Q: What does HISS give for BaBiS2F(101) surface (P4/nmm) (11.8 Å film) (remark: doubtful: it includes the strain energy of another functional's geometry)?
A: The surface energy σ is 0.47 J/m^2.

Q: What does HISS give for substitutional Sn in hcp Ag (P63/mmc) (1 in 36) (remark: doubtful)?
A: The D(E) averaged from about 0.4 eV below to about 0.4 eV above E_F is 0.217 states/eV per atom.

Q: What does r2SCAN meta-GGA give for Sn5Se5S (C2/m)?
A: The ΔE_f is -0.38 eV per atom.

Q: What does HSE06 hybrid DFT give for Y7AuO12 (P1) (close pair) (remark: doubtful: two programs disagree under PBEsol)?
A: The pair interaction energy (negative = attractive) is -1.888 eV.

Task: estimate the HSE06 hybrid DFT result for a Sn-for-Bi substitution in LaCu2BiO2Te2 (P4mm) (1 in 4).
Answer: computed maximum bandgap in the neighbourhood of the Fermi energy 0.866 eV and computed energy separation between the highest filled and lowest empty states 0.000 eV

Q: What does DFT-LDA give for a thin film exposing the (010) face of Sc3RhGaAl2Sn2 (about 12 Å thick ({10-10} on the underlying hexagonal axes), with Hf for the outermost Sc)?
A: The D(E) averaged from about 0.2 eV below to about 0.2 eV above E_F is 0.324 states/eV per atom.

Task: estimate the r2SCAN meta-GGA result for a neutral Pb-on-Fe antisite defect in Ba3Fe2PbO9 (P-3m1) (30-atom cell, from the pure elements).
Answer: E_f 1.94 eV

Q: What does PBEsol+SOC give for the (001) surface of CeAgSi2 (Cmcm) (6.2 Å film)?
A: The D(E) averaged from about 0.2 eV below to about 0.2 eV above E_F is 2.224 states/eV per atom, the largest atomic spin magnetic moment is 0.711 μB and the max. abs. orbital moment on a single atom is 0.690 μB.

Task: estimate the HSE06 hybrid DFT result for TiRhGe (P63/mmc).
Answer: D(E) averaged from about 0.2 eV below to about 0.2 eV above E_F 0.458 states/eV per atom

Q: What does DFT-LDA give for a Mo-for-Mn substitution (site 1 of 2) in WMn2 (P63/mmc) (1 in 24)?
A: The D(E) averaged from about 0.4 eV below to about 0.4 eV above E_F is 1.300 states/eV per atom.

Q: What does HSE12s give for the (001) surface of Au5Zn2Al2 (C2/m) (5.2 Å film) (remark: doubtful)?
A: The vacuum work function is 4.59 eV.

Task: estimate the HSE06 hybrid DFT result for Mg3ZnGe2O8 (R-3m) (remark: doubtful).
Answer: reciprocal of the direction-averaged inverse hole effective mass 1.379 m0

Q: What does HSEsol give for CaTlSbCl6(11-20) surface (P312) (7.0 Å film)?
A: The computed lowest direct bandgap is 4.229 eV.

Task: estimate the DFT (PBEsol) result for a (110) film of NbPt2 (about 10 Å thick, with Ta for the outermost Nb).
Answer: vacuum work function 4.99 eV

Q: What does r²SCAN+D3(BJ) give for InAlBSb3(010) surface (Imm2) (8.3 Å film)?
A: The vacuum work function is 4.37 eV.

Task: estimate the PBEsol+DMFT result for inverse Heusler Fe2CoSi (F-43m).
Answer: maximum PM-phase persistent d-shell moment 2.408 μB and largest equal-time local magnetic moment of any d shell 2.653 μB

Task: estimate the PET-OMat-S (machine-learned potential) result for NbSiC2(100) surface (Pmn21) (6.3 Å film).
Answer: surface energy σ 1.90 J/m^2

Q: What does r2SCAN meta-GGA give for a neutral Pd vacancy in PtPdNi4 (F-43m) (24-atom cell) (remark: doubtful)?
A: The D(E) averaged from about 0.4 eV below to about 0.4 eV above E_F is 1.135 states/eV per atom and the M_tot per cell is 15.28 μB.

Task: estimate the mBEEF result for La2Sc2N2O3 (Cm) (remark: doubtful: it includes the strain energy of another functional's geometry).
Answer: energy of mixing ΔE_mix (reference states: La4N2O3 and Sc4N2O3, both in space group C2/m) 109.4 meV/atom

Q: What does HSE06 hybrid DFT give for Al substituting for In in In2Ga4As3Sb3 (P31m) (1 in 6)?
A: The computed maximum bandgap in the neighbourhood of the Fermi energy is 0.341 eV and the computed energy separation between the highest filled and lowest empty states is 0.341 eV.

Q: What does r2SCAN meta-GGA give for an Au-for-Ga substitution (5-fold site) in La2Cu4Ga3Sn (C222) (1 in 9) (remark: doubtful: it includes the strain energy of another functional's geometry)?
A: The substitutional energy is 0.14 eV.

Q: What does HSEsol give for a thin film exposing the (11-20) face of Ca2LaAg2Ge2 (about 11 Å thick (on the ordered crystal's own axes), with Au for the outermost Ag)?
A: The D(E) averaged from about 0.2 eV below to about 0.2 eV above E_F is 0.398 states/eV per atom.

Q: What does BEEF-vdW give for Mg4Pt2PdAu(10-10) surface (R-3m) (3.9 Å film) (remark: doubtful: it includes the strain energy of another functional's geometry)?
A: The surface energy σ is 1.22 J/m^2.

Task: estimate the HSE06 hybrid DFT result for a Si-for-As substitution (site 2 of 3) in In5PAs3Sb (C2) (1 in 9).
Answer: substitutional energy 1.95 eV

Q: What does r²SCAN+SOC give for Sc2AuAg3 (P4mm)?
A: The D(E) averaged from about 0.4 eV below to about 0.4 eV above E_F is 0.350 states/eV per atom.

Q: What does r2SCAN meta-GGA give for a Mg-for-Co substitution in Heusler MnCo2Sn (1 in 16)?
A: The lattice parameter a is 6.012 angstrom, the doped-site bond distance d_avg, averaged over the 8 nearest neighbours is 2.717 angstrom and the change in average atomic volume is 3.139 %.

Q: What does r²SCAN+SOC give for a neutral Si-on-Ag antisite defect in BaAgSi (Immm) (24-atom cell, from the pure elements) (remark: doubtful: it includes the strain energy of another functional's geometry)?
A: The E_f is -0.47 eV.

Q: What does r2SCAN meta-GGA give for Ga2Al3AsSb4 (P1)?
A: The lattice parameter a is 4.290 angstrom, the b lattice parameter is 6.055 angstrom and the unit-cell parameter c is 11.35 angstrom.

Q: What does DFT-LDA give for Cu2Ni3Sn2(010) surface (Cm) (9.7 Å film)?
A: The vacuum work function is 4.53 eV.

Task: estimate the r2SCAN meta-GGA result for Pd4Cd4Ag (Imm2).
Answer: atomic volume 17.2 Å^3/atom

Task: estimate the r2SCAN meta-GGA result for Mg3Pd12Ag (P4/mmm).
Answer: D(E) averaged from about 0.4 eV below to about 0.4 eV above E_F 0.820 states/eV per atom

Task: estimate the r2SCAN meta-GGA result for MgRuRhSi(110) surface (F-43m) (8.4 Å film).
Answer: nearest-neighbor distance averaged over all atoms 2.504 angstrom, height difference between the highest and lowest nuclei in the film 7.154 angstrom and shortest interatomic distance d_min 2.450 angstrom